Simulation summary

formula, symmetry, system, functional, remark, result
RbMg2AsSe, #119, -, DFT (PBEsol), doubtful, hole mass (harmonic mean over directions) 0.927 m_e
NbMo2ReS8, P-6m2, "-2.25% biaxial strain in the (0001) plane, other dimensions held", PBE+D3(BJ), -, computed band gap 0.00 eV